First-principles data

compound & symmetry & case & theory & result \\
\hline
ordered Sr0.5Ca0.5F & R-3m, #166 & - & r2SCAN+SOC & electronic density of states near the Fermi level (within about 0.2 eV) 0.207 states/eV per atom; mean Fermi velocity ⟨v_F⟩ 2.863 10⁵ m/s \\
SrAg2SbAs & P4/nmm, #129 & (100) facet, 9.2-Å-thick slab & DFT (r2SCAN) & electronic density of states near the Fermi level (within about 0.2 eV) 0.526 states/eV per atom \\
Pt3In & I4/mmm, #139 & (100) facet, 6.1-Å-thick slab & DFT (PBEsol) & electronic density of states near the Fermi level (within about 0.2 eV) 0.883 states/eV per atom \\
Fe4IrAl5 & P4/mmm, #123 & (110) facet, 8.2-Å-thick slab & DFT (PBEsol) & electronic density of states near the Fermi level (within about 0.2 eV) 0.840 states/eV per atom; degree of spin polarisation around E_F -53.57 %; highest spin moment of any atom 1.998 μB \\